Computed values

With DD-RSH-CAM, we obtain for a La substitutional on Mo (LaMo) in molybdenite (molybdenum(IV) sulfide) (P63/mmc) a dNN(La–S) at q = 0 of 2.69 Å, a displacement of La from the lattice site in charge state 0 of 0.01 Å, a dNN(La–S) at q = -1 of 2.69 Å, a displacement of La from the lattice site in charge state -1 of 0.01 Å, a dNN(La–S) at q = -2 of 2.69 Å and a displacement of La from the lattice site in charge state -2 of 0.02 Å.